Simulation summary

According to r2SCAN + T-matrix and Boltzmann transport, Ru on Si's site in 3C-SiC in F-43m (neutral, 1e20 defects/cm³) (remark: this method missed its lab check) has a mean phonon-defect scattering rate at 2 THz (mass perturbation only) of 0.55 ns⁻¹, a mean phonon-defect scattering rate at 3 THz (mass perturbation only) of 4.0 ns⁻¹, a mean phonon-defect scattering rate at 4 THz (mass perturbation only) of 24 ns⁻¹, a mean phonon-defect scattering rate at 6 THz (mass perturbation only) of 350 ns⁻¹, a mean phonon-defect scattering rate at 8 THz (mass perturbation only) of 92 ns⁻¹ and a mean phonon-defect scattering rate at 12 THz (mass perturbation only) of 57 ns⁻¹.